Simulation summary

We ran rev-vdW-DF2 on Pb₂SeBr₂ in R3̄m (-3.6% uniaxial deformation along [11̄00]) and found that its hole effective mass (harmonic mean over directions) is 0.499 m_e, its strain energy is 4.309 meV per atom and its uniaxial stress (+ tensile, − compressive) is -1.115 GPa.
We ran r2SCAN+D3(BJ) on C₁₁H₁₇NO₃ in P1 (remark: doubtful) and found that its hole effective mass (harmonic mean over directions) is 4.505 m_e.
We ran DFT (r2SCAN) on kyanite (Al₂SiO₅) in P1̄ (-1.5% uniaxial deformation along [010]) and found that its hole effective mass (harmonic mean over directions) is 2.248 m_e, its strain energy is 2.399 meV per atom and its uniaxial stress (+ tensile, − compressive) is -5.225 GPa.
We ran MVS on C₁₄H₁₆N₂O₆ in P1̄ (P = 4 GPa) (remark: doubtful) and found that its hole effective mass (harmonic mean over directions) is 2.301 m_e.
We ran r2SCAN+rVV10 on lead cobalt fluoride (PbCo₂F₆) in P3̄1m (remark: doubtful) and found that its hole effective mass (harmonic mean over directions) is 3.992 m_e.
When HfSnS₂Se₂ in P3̄m1 is calculated with r2SCAN+rVV10, the hole effective mass (harmonic mean over directions) is 0.286 m_e.
When C₅H₉NO₆S in P1̄ (-1.5% uniaxial deformation along [001]) is calculated with r2SCAN+D3(BJ) (remark: doubtful), the hole effective mass (harmonic mean over directions) is 4.503 m_e.
In the lab, unstrained Si (Fd-3m) shows a hole mass of 0.5 m_e (single effective mass). When open-framework Si (Si24) in Cmcm (+0.8% uniaxial deformation along [001]) is calculated with GFN1-xTB (tight binding), the hole effective mass (harmonic mean over directions) is 0.449 m_e, the strain energy is 0.437 meV per atom and the uniaxial stress (+ tensile, − compressive) is 0.738 GPa.
When Mg₂Pb₃Se₃S₂ in Imm2 (ε = +1.5% along [100], all other strain components zero) is calculated with DFT (PBEsol), the hole effective mass (harmonic mean over directions) is 0.289 m_e, the strain energy is 1.654 meV per atom and the uniaxial stress (+ tensile, − compressive) is 1.490 GPa.
When strontium titanium lead oxide (Sr₂TiPbO₆) in R3 (at the lattice parameters of Sr₂ZrPbO₆) is calculated with DFT (r2SCAN), the hole effective mass (harmonic mean over directions) is 2.097 m_e.
We ran WC on sodium rhodium sulfide (NaRhS₂) in P3̄m1 and found that its hole effective mass (harmonic mean over directions) is 1.305 m_e.
When InAl₂P₂Sb in Cm is calculated with hybrid DFT (HSE06) (remark: doubtful), the hole effective mass (harmonic mean over directions) is 0.244 m_e.
We ran vdW-DF on Ba₂Au₄Sn₂SeS₅Te₂ in P1 and found that its hole effective mass (harmonic mean over directions) is 0.661 m_e.
We ran TASK on Ca₃SO₆ in R3̄ (at the lattice parameters of Ca₃SeO₆) (remark: doubtful) and found that its hole effective mass (harmonic mean over directions) is 2.725 m_e.
We ran TASK on double perovskite Cs₂NaYbCl₆ (remark: doubtful) and found that its hole effective mass (harmonic mean over directions) is 2.157 m_e.
We ran mBJ on magnesium zinc tin arsenide (MgZnSn₂As₄) in Aem2 and found that its hole effective mass (harmonic mean over directions) is 0.568 m_e.
When Cs₂TiCl₄IBr in I4mm is calculated with BEEF-vdW, the hole effective mass (harmonic mean over directions) is 1.092 m_e.
When cubic BaZrO₃ in Pm3̄m ((110) biaxial strain, ε∥ = -3%, ε⊥ = 0) is calculated with DFT-LDA, the hole effective mass (harmonic mean over directions) is 1.210 m_e.
When Ho2CN2O2 in P-3m1 (at 10 GPa) is calculated with DFT (PBEsol) (remark: doubtful), the hole effective mass (harmonic mean over directions) is 8.168 m_e.
We ran AM05 on Au₂GaAsSe₄ in I4̄ (remark: doubtful: the gap is so narrow that the bands may be inverted) and found that its hole effective mass (harmonic mean over directions) is 0.492 m_e.
When KAgTlAlS₄ in I4̄ is calculated with DFT (PBEsol), the hole effective mass (harmonic mean over directions) is 1.201 m_e.
We ran r2SCAN+D3(BJ) on COTe in R3m (at 1 GPa) and found that its hole effective mass (harmonic mean over directions) is 1.251 m_e.
We ran rVV10 on C₉H₉NO₂ in P1̄ (-1.2% (001) biaxial strain) (remark: doubtful) and found that its hole effective mass (harmonic mean over directions) is 6.807 m_e.
We ran HSE06+D3 on C₄H₈N₂O₂Se in P1̄ ((010) biaxial strain, ε∥ = +1%, ε⊥ = 0) (remark: doubtful: the cell may not be fully relaxed) and found that its hole effective mass (harmonic mean over directions) is 4.270 m_e.